Calculated properties

Compound; Space group; Functional; Heat of formation [eV per atom]
L12 TiCo₃; Pm3̄m; DFT-r2SCAN; -0.16
Fe3 O12 Re1 Sr4; Im3̄m; r2SCAN+U; -2.44
F6 Nb1 Rb1; R3̄m; DFT-PBE; -3.18
Al6 C3 N2; R3̄m; DFT-r2SCAN; -0.68
simmonsite Na₂LiAlF₆; -; PBE0; -3.31
As2 Fe2 K1; I4/mmm; DFT-r2SCAN; -0.40
I4 S1 Ta1 Tl1; C2; r2SCAN+rVV10; -0.68
SrNi2F6; Fm-3m; r2SCAN+U; -2.88